DFT results

We ran LAK on r²SCAN geometries on an O atom (neighbours Ga at 1.89 Å (which has 5 O), Zn at 1.99 Å (4 O), Zn at 2.06 Å (4 O), Ga at 2.10 Å (5 O); 2.58 Å from the defect) at an O vacancy holding two H (charge +1; as two H on metals; the missing O was bonded to 2 In, 1 Ga and 1 Zn; nearest metals Ga at 2.1 Å, In at 2.2 Å, Zn at 2.3 Å, In at 2.5 Å and Zn at 3.2 Å) in a-InGaZnO₄ (remark: a learned potential made the glass; the structure isn't a minimum in HSE06; this form is never the stable one in HSE06) and found that its l = 0 component of the spin population in the atom's PAW augmentation sphere is 0.004 electrons and its p-orbital spin population in the atom's PAW sphere is 0.082 electrons.